Computed values

1. Hg2Zn3S3Te2 (R3m): vdW-DF3-opt1 E_form -0.39 eV/atom
2. CsRbAuP (P2_1/m): r2SCAN meta-GGA E_form -0.58 eV/atom
3. Rb2PdF2I2 (Pmm2): SevenNet-0 (machine-learned potential) E_form -1.55 eV/atom
4. TaNiRhZn (I-4m2): GGA-PBEsol E_form -0.41 eV/atom
5. Cd3Zn4Se7 (R3): r²SCAN+rVV10 E_form -0.77 eV/atom
6. InGa4As2Sb3 (Imm2): r²SCAN+SOC (remark: doubtful: it includes the strain energy of another functional's geometry) E_form -0.29 eV/atom
7. ZrReSi (P-62m): DFT-LDA E_form -0.83 eV/atom
8. Hf2N2Se (P-3m1): AM05 (remark: doubtful: it includes the strain energy of another functional's geometry) E_form -1.67 eV/atom